RbCdYBr6 (P312) was studied in PBEsol, where its second-order elastic constant C33 equals 10.16 GPa, its second-order elastic constant C44 equals 5.09 GPa, its Voigt-Reuss-Hill Poisson ratio ν_VRH equals 0.332, its longitudinal acoustic velocity (polycrystalline average) equals 2.188 km/s, its transverse acoustic velocity vT in polycrystalline form equals 1.097 km/s and its elastic-constant Debye temperature TD equals 109.8 K.

Within BEEF-vdW, AgGeSeS2 (C2/m) is found to have a calculated bandgap energy of 0.0 eV.